DFT results

We ran r2SCAN+rVV10 on the reaction Mo(CO)6 → Mo(CO)5* + CO on α-cristobalite SiO2(101) surface with 4.9 Si-H groups per nm² (1.63 nm² cell) and found that its bond distance of the new Mo-O bond in the final state is 2.51 angstrom.